First-principles data

formula, space group, system, method, nearest-neighbor Re-As distance (charge state -1) [Å], "Re off-site displacement, q = -1 [Å]"
Al8SbAs7, F-43m, "Re incorporated on the Al sublattice (Re_{Al}), an ordered alloy, on the 16e site with 3 As + 1 Sb neighbours at a mean 2.49 Å", DD-RSH-CAM, 2.51, 0.40
InAl3As4, P-43m, "Re on In's site, an ordered alloy", HSE06 hybrid DFT, 2.54, 0.01